DFT results

Task: estimate the r2SCAN meta-GGA result for a Ga atom (bonded to 4 O at 1.82 to 1.89 Å) (the lower in coupling of 2 such) in amorphous InGaZnO4 of low density (5.53 g/cm³) (defect-free, quenched sample 6) (remark: such values missed their lab check; a learned potential made the glass; the sign means little, as η is near 1).
Answer: ⁷¹Ga QCC (C_Q) 13.8 MHz and asymmetry ηQ of the quadrupole coupling tensor 0.93